First-principles data

Task: estimate the BEEF-vdW, on RPBE's structures result for the (100) surface of Ni5RhIn3Pb3 (space group Pmm2).
Answer: BEEF-vdW hydrogen adsorption energy E_ads -0.48 eV

Task: estimate the r2SCAN meta-GGA result for KLuMgSe3 (space group Cmcm).
Answer: V/N 28.1 Å3/atom

Q: What does r2SCAN+U give for NiSnO3 (space group R-3)?
A: The maximum magnetic moment on an individual atom is 1.71 Bohr magnetons, the magnetic polarization J is 0.00 T and the energy advantage of parallel spin alignment over the best alternative arrangement is -2 meV per magnetic atom.

Q: What does r2SCAN meta-GGA give for Y2Pd3Ga4 (space group Pbcn)?
A: The magnetic moment is 0.00 μ_B/atom.

Q: What does r2SCAN meta-GGA give for a neutral missing Cu atom (VCu) in CuHg2BSe4 (space group I-4) (μ_Cu at the Cu-rich limit)?
A: The formation energy is 0.38 eV.

Task: estimate the r2SCAN meta-GGA result for Ca3Ga2O6 (space group Pmc21).
Answer: magnetic moment 0.00 μ_B/atom

Q: What does r2SCAN meta-GGA give for Sc4V23CuGe24 (space group C2)?
A: The G-modulus is 100 GPa and the tensile modulus is 242 GPa.

Q: What does an optimally tuned hybrid (PBE-based, with a spin-orbit correction) give for hexagonal elpasolite Cs2NaAlF6 (space group R-3m)?
A: The calculated optimally tuned hybrid-functional separation between the lowest direct gap and the fundamental gap is 0.00 eV.

Q: What does r2SCAN+U+rVV10 give for a (0001) slab of TmBiTe3 (space group R-3m) (remark: 4f levels left out)?
A: The ionization potential is 6.35 eV.

Q: What does r2SCAN meta-GGA give for a (0001) slab of Lu5Pt3 (space group P6_3/mcm)?
A: The E_surf is 1.05 J m-2.

Q: What does r2SCAN meta-GGA give for Th2Cu2In (space group P4/mbm)?
A: The V/N is 22.7 Å3/atom.

Task: estimate the r2SCAN meta-GGA result for RbPt10Ge4 (space group P4/mmm) (no spin).
Answer: density 11.14 g/cm3, atomization energy per atom 5.04 eV/atom and DOS at the Fermi level 0.713 per eV per atom

Q: What does GGA-PBEsol give for NbCoB2 (space group Pnma)?
A: The density is 7.68 g/cm3, the decomposition energy ΔEd (compound minus competing phases) is 13 meV atom⁻¹ and the DOS at the Fermi level is 0.42 per eV per atom.

Task: estimate the r2SCAN meta-GGA result for a (100) slab of Ti4NbIn3 (space group P4/mmm).
Answer: E_surf 1.64 J m-2

Task: estimate the RPBE result for a (021) slab of LaGe (space group Cmcm) (remark: on (021), N next to La, H to Ge and La).
Answer: RPBE energy barrier for dissociative chemisorption of NH3(g) 0.27 eV, activation barrier Ea for NH3(ads) dissociation calculated with the RPBE functional 0.81 eV, ETS for NH3 dissociation in RPBE 0.27 eV and DFT-RPBE energy of side-by-side NH3 dissociation products -0.47 eV

Task: estimate the r2SCAN+U+rVV10 result for Al2VO5 (space group Cmcm).
Answer: ΔHf -3.00 eV/atom

Q: What does r2SCAN meta-GGA give for an interstitial C atom (C_i) in Fe3Ga2 (space group R-3m)?
A: The binding energy of a single interstitial C atom is -1.13 eV, the ΔV_rel(C_i) is 6.6 Å^3 and the M_tot(host cell + one C atom) − M_tot(host cell) is -1.86 Bohr magnetons.

Q: What does r2SCAN+rVV10 give for P4O8 (space group C2/c)?
A: The density is 2.64 g/cm3, the decomposition energy ΔEd (compound minus competing phases) is 75 meV atom⁻¹ and the atomization energy per atom is 5.03 eV/atom.
In experiments on P4O8 (phase not stated), the density is 2.54 g/cm³ (294 K, orthorhombic).

Q: What does r2SCAN meta-GGA give for pyrochlore Tb2Sn2O7?
A: The K0 is 189 GPa.

Task: estimate the HSE06 hybrid DFT result for NaGdTiO4 (space group Pbcm).
Answer: calculated smallest direct band-gap energy Eg,dir 4.23 eV and bandgap calculated with spin–orbit coupling (SOC) 4.21 eV

Q: What does the RPA on formation and cohesion (on r2SCAN's orbitals) give for Cd6SnO8 (space group Fm-3m)?
A: The atomisation energy per atom within the random phase approximation (RPA) is 3.34 eV/atom.

Task: estimate the r2SCAN meta-GGA result for LaMg3 (space group Fm-3m).
Answer: average formation energy E_f for a vacancy set 0.81 eV

Task: estimate the r2SCAN meta-GGA result for a (10-12) slab of Zr5Ir3 (space group P6_122).
Answer: E_surf 1.98 J m-2

Q: What does r2SCAN meta-GGA give for Ti5CO2N2 (space group R-3m)?
A: The decomposition energy ΔEd (compound minus competing phases) is 114 meV atom⁻¹, the atomization energy per atom is 6.64 eV/atom and the DOS at the Fermi level is 0.50 per eV per atom.